Computed values

Compound, Space group, Method, Result
MnSc₂Si₂, "P4/mbm, tetragonal", r2SCAN, 3d-projected electron count per Sc site in the occupied bands 2.0; centroid of the occupied Sc 3d PDOS (E_F = 0) -1.96 eV; 3d-projected electron count per Mn site in the occupied bands 5.6; centroid of the occupied Mn 3d PDOS (E_F = 0) -2.85 eV; 3p-projected electron count per Si site in the occupied bands 3.3; centroid of the occupied Si 3p PDOS (E_F = 0) -3.07 eV
La₂GeN, "Cmcm, orthorhombic", r2SCAN, 5d-projected electron count per La site in the occupied bands 1.9; centroid of the occupied La 5d PDOS (E_F = 0) -2.22 eV; 4f-projected electron count per La site in the occupied bands 0.2; centroid of the occupied La 4f PDOS (E_F = 0) -2.23 eV; 4s-projected electron count per Ge site in the occupied bands 1.3; centroid of the occupied Ge 4s PDOS (E_F = 0) -8.53 eV
Ca₄LiB₃N₆, "Im-3m, cubic", r2SCAN, 2p-projected electron count per B site in the occupied bands 1.6; centroid of the occupied B 2p PDOS (E_VBM = 0) -3.40 eV; 2p-projected electron count per N site in the occupied bands 4.4; centroid of the occupied N 2p PDOS (E_VBM = 0) -2.44 eV
AlB2-type ScB2, P6/mmm, r2SCAN, 3d-projected electron count per Sc site in the occupied bands 1.8; centroid of the occupied Sc 3d PDOS (E_F = 0) -2.65 eV; 2p-projected electron count per B site in the occupied bands 2.6; centroid of the occupied B 2p PDOS (E_F = 0) -3.62 eV